Computed values

Q: What does DFT-PBEsol give for rhombohedral Zn₇S₄Se₃ (space group R3m, #160)?
A: The ΔEf is -0.74 eV/atom.